Calculated properties

Formula, Symmetry, System, Theory, Remark, Isotropic ¹³⁹La hyperfine coupling a [MHz], Axial ¹³⁹La hyperfine coupling b (A∥ = a + 2b) [MHz]
hexagonal lanthana, P3̄m1, "substitutional Al impurity at the La site next to a substitutional Y impurity at the La site (AlLa–YLa), charge +1, spin 1/2, about C1 symmetry, nucleus: La with 7 O at 2.34 to 2.84 Å, 4.62 Å from the atom with the most spin", hybrid DFT (HSE06), "a lower, rearranged state exists; the isotropic part lacks core polarization", 20.4, 4.91